Computed values

When Fe4Rh3 (space group R-3m) is calculated with r²SCAN, the energy of formation is -0.04 eV/atom. When Zn3TeO6 (zinc orthotellurate) (space group R-3) is calculated with HSE06, the energy of formation is -1.33 eV/atom. We ran r²SCAN on Au3AgPd4 (space group I4/mmm) and found that its energy of formation is -0.10 eV/atom. When Mg8Hg7ZnO16 (space group C2/m) is calculated with B3LYP, the energy of formation is -1.67 eV/atom.